First-principles data

1. SrCaCo4N4 (I422, tetragonal): WC (remark: doubtful: the cell and its end members may not have kept one structure) SrCo2N2–CaCo2N2 mixing energy (I4/mcm endmembers as reference) 4.920 meV per atom